triclinic ordered GeSe₀.₇₅S₀.₂₅ in No. 2, Sn on the Ge site (SnGe), ordered alloy, host site 2i (neighbors: 1 × S, 2 × Se, ⟨d⟩ = 2.53 Å) by r2SCAN+rVV10 with HSE06 band edges => only stable charge state 0.00 e